| Compound | Symmetry | System | Method | Result | observed |
|---|---|---|---|---|---|
| germanium monoxide | P2$_1$2$_1$2$_1$ | - | r²SCAN | magnetic moment 0.00 μ_B/atom | - |
| Li$_4$FeSbO$_6$ | C2 | - | r2SCAN+U | modulus of elasticity in shear 66 GPa; Young modulus 164 GPa | - |
| L12 ScGa3 | Pm-3m | - | r²SCAN | mass per unit volume 6.25 g cm⁻³; cohesive energy E$_c$ 3.65 eV/atom; electronic DOS g(E$_F$) 0.432 per eV per atom | - |
| iridium monosilicide | Pm-3m | - | r²SCAN | maximum magnetic moment on an individual atom 0.56 μ_B; μ_0M_s 0.28 T; unsigned degree of spin polarisation at E$_F$ 15 %; magnetic energy difference ΔE = E$_{other}$ − E$_{FM}$ (lowest-energy other order) 32 meV per magnetic atom | - |
| Ti2CuSi4 | Cmcm | (151) surface | r²SCAN | specific surface energy 1.82 J/m^2 | - |
| chromium manganese silicide CrMnSi$_2$ | P2$_1$ | - | r²SCAN | maximum magnetic moment on an individual atom 1.81 μ_B; μ_0M_s 0.73 T; unsigned degree of spin polarisation at E$_F$ 77 %; magnetic energy difference ΔE = E$_{other}$ − E$_{FM}$ (lowest-energy other order) 37 meV per magnetic atom | - |
| body-centered cubic molybdenum | - | - | r²SCAN | mass per unit volume 10.19 g cm⁻³; formation energy with respect to competing phases 2 meV/atom; cohesive energy E$_c$ 5.63 eV/atom; electronic DOS g(E$_F$) 0.55 per eV per atom | density = 10.2 g/cm³ (bc cubic, 293 K), cohesive energy = 157.5 kcal/mol (bcc, heat of sublimation) |
| BaLaMgRuO6 | R3 | - | HSE | theoretical min. direct gap 2.52 eV | - |